First-principles data

Q: What does r²SCAN give for CsNbWO6 [Imma]?
A: The electron mass (along a) is 0.68 m_e, the electron mass (along c) is 1.3 m_e and the electron mass (along b) is 1.5 m_e.

Q: What does r2SCAN+rVV10 give for C14H11N3S [C2]?
A: The hole mass (along b) is 25 m_e and the hole mass (at 11° from a) is 32 m_e.

Q: What does HSE give for ordered Sr3BiSb0.5P0.5 [P21/c]?
A: The calculated least direct gap is 1.05 eV, the calculated band gap with spin-orbit coupling is 0.79 eV and the calculated least direct gap with spin-orbit coupling is 0.79 eV.

Task: estimate the r²SCAN result for Sr2In5Sn [I4mm].
Answer: interband ε2 (0.5 eV) 23, interband ε2 (0.75 eV) 25, interband ε2 (1 eV) 43, interband ε2 (1.25 eV) 58, interband ε2 (1.5 eV) 35 and interband ε2 (2 eV) 20

Q: What does r²SCAN give for VAlGe [P3212]?
A: The mean Bader charge (V) is 0.55 e, the mean Bader charge (Al) is 0.86 e and the mean Bader charge (Ge) is -1.41 e.

Q: What does r²SCAN give for Na4Sc3SbSe8 [R-3m]?
A: The quadrupole coupling size (Sb) is 28.4 MHz and the highest NQR line (Sb) is 8.51 MHz.

Task: estimate the r²SCAN result for Nb4GaC2Sb [P-6m2].
Answer: field gradient Vzz (Ga) -13.6 ×10²¹ V/m², field gradient's asymmetry (Ga) 0.00, quadrupole coupling size (Ga) 56.1 MHz, highest NQR line (Ga) 28.1 MHz, field gradient Vzz (C) 0.08 ×10²¹ V/m² and field gradient's asymmetry (C) 0.00

Task: estimate the r²SCAN result for Mg13Ga16 [I-43m].
Answer: unscreened plasma energy of free electrons 3.93 eV, lowest plasmon 13.14 eV, plasmonic quality −ε1/ε2 at 633 nm 1.1, sunlight absorbed by an opaque piece 19 %, daylight through a 10 nm film 9 % and mean interband ε2 from 800 to 2500 nm 110

Q: What does r²SCAN give for Ti2MnCu [P4/mmm]?
A: The wavelength (dip in reflectance) is 490 nm and the reflectance (dip in reflectance) is 45 %.

Task: estimate the r²SCAN result for EuRu2GeAs [I4mm].
Answer: field gradient Vzz (Eu) -14.2 ×10²¹ V/m², field gradient's asymmetry (Eu) 0.00, quadrupole coupling size (Eu) 311 MHz, highest NQR line (Eu) 93.3 MHz, field gradient Vzz (Ru) 3.04 ×10²¹ V/m² and field gradient's asymmetry (Ru) 0.31

Q: What does r²SCAN give for Ca2Rh4InSb3 [P-4m2]?
A: The interband ε2 (0.5 eV) is 76, the interband ε2 (0.75 eV) is 44, the interband ε2 (1 eV) is 33, the interband ε2 (1.25 eV) is 24, the interband ε2 (1.5 eV) is 19 and the interband ε2 (2 eV) is 12.

Q: What does r²SCAN give for YGa6Al [P4/mmm]?
A: The electrons per atom (filled shells, Y 4d) is 2.4, the band centre from the Fermi level (filled shells, Y 4d) is -2.44 eV, the electrons per atom (filled shells, Ga 4s) is 1.2, the band centre from the Fermi level (filled shells, Ga 4s) is -5.60 eV, the electrons per atom (filled shells, Ga 4p) is 1.9 and the band centre from the Fermi level (filled shells, Ga 4p) is -3.70 eV.

Task: estimate the r²SCAN result for chalcopyrite beryllium silicon nitride.
Answer: mean Bader basin volume (Be) 1.5 Å³, mean Bader basin volume (Si) 3.1 Å³ and mean Bader basin volume (N) 14.3 Å³

Task: estimate the r²SCAN result for NbPd2Au [Pmmn].
Answer: bulk modulus 207 GPa

Task: estimate the r²SCAN result for Ba4CaB3N6 [Im-3m].
Answer: mean Bader basin volume (Ba) 25.3 Å³, mean Bader basin volume (Ca) 12.4 Å³, mean Bader basin volume (B) 4.1 Å³ and mean Bader basin volume (N) 20.1 Å³

Q: What does r²SCAN give for HfRhPdCu [Pmmm]?
A: The field gradient Vzz (Pd) is -8.13 ×10²¹ V/m², the field gradient's asymmetry (Pd) is 0.98, the quadrupole coupling size (Pd) is 130 MHz, the highest NQR line (Pd) is 34.4 MHz, the field gradient Vzz (Cu) is -3.00 ×10²¹ V/m² and the field gradient's asymmetry (Cu) is 0.42.

Task: estimate the r2SCAN+rVV10 result for Cs2Na2PuS4 [C2/m].
Answer: mean Bader basin volume (Cs) 38.3 Å³, mean Bader basin volume (Na) 9.0 Å³, mean Bader basin volume (Pu) 19.8 Å³ and mean Bader basin volume (S) 35.2 Å³

Task: estimate the r²SCAN result for Y2AgZn16 [R3m].
Answer: energy of formation -0.3 eV/atom

Task: estimate the r²SCAN result for LaPdGa [P-62m].
Answer: states at the Fermi level 0.71 per eV per atom

Q: What does r²SCAN give for Sr2C3 [Fdd2]?
A: The electron mass (along c) is 1.0 m_e, the electron mass (along b) is 1.4 m_e and the electron mass (along a) is 2.3 m_e.

Q: What does r²SCAN give for ordered MgIn0.8Ga0.2 [P4/mmm]?
A: The unscreened plasma energy of free electrons is 9.10 eV, the least unscreened plasma energy over polarisations is 8.29 eV, the lowest plasmon is 11.77 eV, the plasmonic quality −ε1/ε2 at 633 nm is 0.66, the sunlight absorbed by an opaque piece is 16 % and the daylight through a 10 nm film is 12 %.

Task: estimate the r²SCAN result for Pb4HgF10 [R-3m].
Answer: electrons per atom (filled shells, Pb 6s) 1.9, band centre from the valence band top (filled shells, Pb 6s) -4.29 eV, electrons per atom (filled shells, Pb 6p) 0.7, band centre from the valence band top (filled shells, Pb 6p) -3.26 eV, electrons per atom (filled shells, Hg 5d) 9.9 and band centre from the valence band top (filled shells, Hg 5d) -4.06 eV

Task: estimate the r2SCAN+rVV10 result for CaLa3Bi4 [Pm-3m].
Answer: interband ε2 (0.5 eV) 16, interband ε2 (0.75 eV) 18, interband ε2 (1 eV) 12, interband ε2 (1.25 eV) 8.9, interband ε2 (1.5 eV) 7.4 and interband ε2 (2 eV) 7.6

Q: What does r²SCAN give for HfTi2Pt4Sb4 [I-42m]?
A: The mean electron mass is 1.00 m_e.

Q: What does r²SCAN give for Y2Au2Ga3 [C2/m]?
A: The interband ε2 (0.5 eV) is 66, the interband ε2 (0.75 eV) is 53, the interband ε2 (1 eV) is 39, the interband ε2 (1.25 eV) is 33, the interband ε2 (1.5 eV) is 26 and the interband ε2 (2 eV) is 19.

Q: What does r²SCAN give for Sc2Mo3Si4 [P21/c]?
A: The mean interband ε2 from 800 to 2500 nm is 35.

Q: What does r2SCAN with spin–orbit coupling give for Na2TlLaCl6 [R3]?
A: The valence spin splitting is 1 meV, the conduction spin splitting is 18 meV and the conduction spin splitting coefficient α is 0.11 eV Å.

Task: estimate the r2SCAN+rVV10 result for Tl2Ag2PuTe4 [C2/m].
Answer: nearest neighbours (Ag–Te) 2.79 Å, nearest neighbours (Pu–Te) 3.08 Å and nearest neighbours (Tl–Te) 3.42 Å

Task: estimate the r²SCAN result for CsPtTeO6 [P312].
Answer: log moment slope with log volume 0.02 and hydrostatic bulk modulus 45.7 GPa

Task: estimate the r2SCAN+rVV10 result for NaYTeSe [R3m].
Answer: mean electron mass 0.50 m_e

Task: estimate the r²SCAN result for TiFeCuGa [F-43m].
Answer: permittivity at 633 nm (ε1) 5.6 and permittivity at 633 nm (ε2) 15

Task: estimate the r2SCAN+rVV10 shifted to the HSE06 gap result for RbRuCl6 [R-3m].
Answer: refractive index at 589 nm (across c) 3.82 and refractive index at 589 nm (along c) 3.56